trigonal GeKSb (P3m1, #156) by HSE06 → calculated VBM–CBM gap 0.51 eV